DFT results

| Formula | Space group | Theory | Remark | Mixing enthalpy with respect to I$\bar{4}$m2 TaIrRhZn and I$\bar{4}$m2 VIrRhZn [meV/atom] |
|---|---|---|---|---|
| Ta$_{2}$VIr$_{3}$Rh$_{3}$Zn$_{3}$ | Imm2 | AM05 | doubtful: it includes the strain energy of another functional's geometry | 1.760 |